Computed values

PBE0@PBE run on chalcopyrite lithium indium sulfide finished: calculated band gap = 3.89 eV [observed: LiInS2 (Pna21): band gap 3.59 eV (298 K)]